Computed values

crystal, case, functional, remark, Wiberg bond order between the central Ge and the leaving Se, IAO atomic charge at the Ge centre [e], IAO partial charge of the leaving selenium atom [e]
Ge-Se acid-hydrolysis TS2 of the GeSe cluster model GeH2(OH)-SeGeH3 with H3O⁺ in water, "3 further explicit waters, etchant at 1 mol/L, associative path; at this point: Ge-O forms", ωB97M-V/SMD//B3LYP-D4, the vibrations don't confirm a saddle, 0.76, 0.92, 0.11